Simulation summary

zircon-type HfSiO4, La–Ti complex (La(Hf)–Ti(Hf)), charge +1, spin 1, about C1 symmetry, nucleus: O with 1 Si at 1.65 Å and 1 Hf at 2.08 Å, 7.05 Å from the atom with the most spin by HSE06 hybrid DFT → ¹⁷O A-tensor eigenvalue of smallest magnitude 15.2 MHz, ¹⁷O principal hyperfine coupling constant (middle by magnitude) 15.7 MHz, largest-magnitude principal value of the ¹⁷O hyperfine tensor -118 MHz, core contribution to the ¹⁷O Fermi contact term 37.4 MHz
amorphous In-Ga mixed oxide with a molar In-to-Ga ratio of 1:5, O atom (bonded to 3 Ga at 1.82 to 1.96 Å) (the higher in coupling of 2 such), defect-free, quenched sample 5 by r2SCAN meta-GGA (remark: such values missed their lab check; a learned potential made the glass) → nuclear quadrupole coupling constant C_Q of ¹⁷O 5.93 MHz, asymmetry η_Q of the quadrupole coupling tensor 0.44
zinc-blende ZnSe (F-43m), Pb on Zn's site, in its lowest form at each charge by HSE06 hybrid DFT (remark: not checked against measurements) → triply degenerate eigenvalue of the elastic dipole tensor (q = +1, E_F = E_v, > 0 for dilatation of the crystal) 9.5 eV
bare Al(111), ordered monolayer of the phosphonic acid C6H7O3P (R-PO(OH)2 → RPO3H* + ½ H2, R = phenyl), 3.63 molecules per nm², 1 per cell by optB88-vdW on rev-vdW-DF2 geometries (remark: this kind of calculation missed its lab check; such changes were mostly too negative; noisy by about 0.05 eV; a thicker slab binds a little more weakly) → WF shift vs. uncoated substrate -1.73 eV
H2* → 2 H* on Al/Ir-terminated IrAl(110) with 4.9 I atoms per nm² preadsorbed, 1.02 nm² cell by harmonic transition-state theory on optB88-vdW//rev-vdW-DF2 (remark: the same calculation in rev-vdW-DF2 missed its lab check on clean surfaces' barriers; it may split as it lands) → lg(k_fwd/s⁻¹) at 200 °C -1.3, lg(k_fwd/s⁻¹) at 300 °C 0.7, lg(k_fwd/s⁻¹) at 400 °C 2.1
Hf0.5Zr0.5O2:(La,P) in the polar Pca2₁ phase, on 3.12% and 3.12% of cation sites respectively, stress-free, one quasi-random Hf15Zr15LaPO64 cell, single domain, axis 1 the long one and 3 along the polarization as counted from fluorite by DFT (PBEsol) (remark: not checked against measurements) → C44 80 GPa, C55 74 GPa, C66 108 GPa
2H-AlN, Sc–N complex (Sc(Al)–N(i)), in its lowest form at each charge by HSE06 hybrid DFT (remark: not checked against measurements) → algebraically smallest eigenvalue of P_ij, the elastic dipole tensor, in the 0 charge state (positive if the crystal expands) 14.7 eV, middle principal value of the elastic dipole tensor P_ij at q = 0 (positive = expands the crystal) 22.4 eV, largest principal value of the elastic dipole tensor in charge state 0 (positive for lattice expansion) 28.1 eV
H3O⁺-promoted hydrolysis of the Si–H bond of Si(OH)3-H in aqueous acid, 3 further explicit waters, etchant at 1 mol/L, associative path by r2SCAN-D4/SMD//B3LYP-D4 (remark: this method missed its lab check; probably too high, as the hydronium must stay beside the bond) → ΔG‡(25 °C, largest rise from reactants or any earlier minimum) 99.6 kJ/mol, per-bond log10 TST rate (rate in s⁻¹) for 1 M etchant at T = 25 °C -4.7
baddeleyite (ZrO2), Mg–N complex (Mg(Zr)–N(O)), charge 0, spin 1/2, on the O site with 3 Zr at a mean 2.09 Å, about C1 symmetry, nucleus: Zr with 6 O at 2.05 to 2.31 Å and 1 N at 2.26 Å, 2.26 Å from the atom with the most spin by r2SCAN on HSE06 geometries (remark: the isotropic part lacks core polarization; in a test radical the isotropic part was over 25% off the all-electron value) → ⁹¹Zr dipolar hyperfine term T (A∥ = a_iso + 2T) 0.65 MHz
non-polar orthorhombic (Pbcn) HfO2 with N on 3.12% of the anion sites and F on 3.12% of the anion sites, stress-free, Hf32O60N2F2 cell by r2SCAN+rVV10 → average Bader charge of Hf 2.73 e, average Bader charge of O -1.37 e, average Bader charge of N -1.73 e, average Bader charge of F -0.82 e
SiCl4 adsorbed on (112)-oriented, Si-terminated tetragonal MoSi2 after prior adsorption of 6.5 Br atoms/nm², 1.24 nm² cell by rev-vdW-DF2 (remark: the surface itself rearranges; the layer has a lower arrangement that the search missed) → q_ads (Bader) 0.00 e, Δφ on adsorption -0.05 eV, highest unscaled harmonic adsorbate frequency ω_max 594 cm-1
LiNbO3-type LiTaO3, Au replacing Ta (Au(Ta)) by DD-RSH-CAM (remark: the carriers may be the host's own; a charge may not be stable; a further charge may be stable) → most positive stable charge state 4 e
amorphous Ga-Zn mixed oxide with a molar Ga-to-Zn ratio of 1:5, O atom (bonded to 1 Ga and 3 Zn; 2.57 Å from the defect) at an O vacancy with one H 2.5 Å away (charge -1; as H on metal; the missing O was bonded to 1 Ga and 3 Zn; the metals nearest to the vacant site are Ga at 1.6 Å, Zn at 1.6 Å, Zn at 1.7 Å, Zn at 2.5 Å and Ga at 3.2 Å) by HSE06 on r2SCAN geometries (remark: such values missed their lab check; a learned potential made the glass; metals trap two of the electrons, and in HSE06 such forms are almost never as stable as charge +1) → nuclear quadrupole coupling constant C_Q of ¹⁷O 4.68 MHz
low quartz (SiO2), Zr–Cu complex (Zr(Si)–Cu(i)), in its lowest form at each charge by DD-r2SCAN (remark: not checked against measurements) → (+2/+1) double donor level above the valence band 3.68 eV, shift per unit pressure of the (+2/+1) defect level measured from the valence band edge, E_T − E_V 88 meV/GPa, pressure dependence of the (+2/+1) level depth below E_C, d(E_C − E_T)/dP 41 meV/GPa
c-In2O3, Rh replacing In (Rh(In)), S6-symmetric In site, neutral by HSE06 (partly with r2SCAN force constants) + T-matrix (remark: not checked against measurements) → lowest resonance frequency of phonon scattering from scattering phase shifts, sharp and broad resonances alike 4.7 THz
product-side complex on the gas-phase ligand-exchange pathway from TaH2(CH3)Cl2 + SiH4 to TaH3Cl2 + SiH3CH3, singlet by ωB97X-D3(BJ) → d(Si–C) for the bond formed by the reaction 1.85 Å, Si-C MBO (bond formed on reaction) 1.15
am-HfO2 with a surface F concentration of 6.7 at./nm², C atom (bonded to 3 H and Al; C-Al 1.93 Å) of intact adsorbed AlMe2Cl, coverage 0.84 per nm² by PBEsol ΔSCF on r2SCAN+rVV10 geometries (remark: its lab check passed, but had no case like this; one small patch, and a learned potential made the glass; the surface is metastable, as it has a lower form) → C 1s core ionization energy (relative to the vacuum level of the surface with no adsorbate, calibrated using one experimental peak) 288.35 eV
bare Ga2O3(010) in its β phase, ordered monolayer of the thiol C10H5F17S (R-SH → RS* + H*, R = 1H,1H,2H,2H-perfluorodecyl, H* on a surface anion) by optB88-vdW on rev-vdW-DF2 geometries (remark: this kind of calculation missed its lab check) → grafting density σ with the lower energy per molecule (tested at 1.46 and 2.91) 1.46 molecules/nm²
the reaction SiH2Cl2* → SiH2Cl* + Cl* on Si-terminated CoSi2(111) precovered with 4.0 (Cp) per nm², 1.49 nm² cell by rev-vdW-DF2 (remark: this method missed its lab check on clean surfaces' barriers; the layer has a lower arrangement that the search missed; the barrier may be too low, as DFT didn't follow the whole path) → barrier height from the adsorbed reactant to the transition state 1.73 eV, E_TS relative to the gas-phase reactant 1.30 eV
reaction Pt(CH3)2(cod)(g) + 6 H2(g) → Pt(s) + 5/2 C2H4(g) + 5 CH4(g), cod: 1,5-cyclooctadiene by optB88-vdW//rev-vdW-DF2 (remark: this method missed its lab check, putting depositions too far uphill) → ΔE_rxn (electronic) -4.08 eV, thermodynamic driving force as ΔG of reaction at 200 °C, each gas at 1 bar -4.51 eV, thermodynamic driving force as ΔG of reaction at 300 °C, each gas at 1 bar -4.74 eV, thermodynamic driving force as ΔG of reaction at 400 °C, each gas at 1 bar -4.94 eV
bare Cu(111), C atom (bonded to H and 2 C; one of 5 alike) of intact adsorbed PhSH, coverage 1.14 per nm² by RPBE ΔSCF on r2SCAN+rVV10 geometries (remark: not checked against measurements) → core-level C 1s binding-energy shift (relative to C bonded to H and 2 C in gaseous PhSH, a mean over 5 such atoms, after adding the adsorbate-free surface's work function) -1.05 eV
amorphous GeS2, one CH4 molecule, at one cell's bottleneck, in a ring of 12 Ge and 12 S atoms, centred 2.61 Å from the nearest atom of the undisturbed glass, closest contact H to S 2.55 Å, at the transition state by r2SCAN+rVV10 (remark: a learned potential made the glass) → 13th largest harmonic wavenumber of the guest species with the host immobilized 160 cm-1, 14th largest harmonic wavenumber of the guest species with the host immobilized 150 cm-1
SiH3SiHSiH3 on Co/Si-terminated CoSi(100) with 0.6 iPr-dad nm⁻² preadsorbed, 1.56 nm² cell, iPr-dad: 1,4-diisopropyl-1,4-diazabutadiene by rev-vdW-DF2 (remark: this method missed its lab check on clean surfaces; the clean surface's cell may differ in width) → change in adsorbate binding energy from the clean surface (positive = weakened, negative = strengthened) -0.13 eV
B diffusion along the Σ13 (431)[-111] symmetric tilt grain boundary in bcc W by DFT (PBEsol) (remark: the same calculation in r2SCAN missed its lab check) → segregation energy referenced to the solute's lowest-energy site in bulk W (negative values favor segregation) -3.23 eV